Computed values

Nb<sub>3</sub>B<sub>4</sub>(001) (Immm) on a Ba<sub>3</sub>SiO<sub>5</sub>(001) (I4/mcm) substrate / r2SCAN+rVV10 (remark: this method failed a lab check: work of separation) / work of separation: 1.39 J/m2